Computed values

Cu₂ZnSn₀.₂₅Ge₀.₇₅S₄ [Pmn2₁], chemically disordered alloy / hybrid DFT (HSE06) / Ec(k ≈ (0, 0, 0.34)) − E_VBM: 1.98 eV
Cu₃AsS₂.₅Se₁.₅ [I4̄2m], chemically disordered alloy / hybrid DFT (HSE06) / gap from the valence-band maximum to the conduction-band edge at zone-boundary k = (0.5, 0.5, 0.5): 0.66 eV
AlNbₓTa₁₋ₓO₄ (x = 0.75) [C2/m], chemically disordered alloy / hybrid DFT (HSE06) / Ec(k ≈ (0.45, 0, 0.31)) − E_VBM: 5.20 eV / Ec(k ≈ (0.83, 0, −0.17)) − E_VBM: 5.28 eV / Ec(k ≈ (0.03, 0.43, 0.48)) − E_VBM: 5.51 eV / Ec(k ≈ (0.11, 0.42, −0.3)) − E_VBM: 5.52 eV
LaₓY₁₋ₓScO₃ (x = 0.375) [Pnma], chemically disordered alloy / hybrid DFT (HSE06) / Ec(k ≈ (0.05, 0.04, 0.25)) − E_VBM: 6.09 eV / gap from the valence-band maximum to the conduction-band edge at zone-boundary k = (0.5, 0, 0.5): 6.40 eV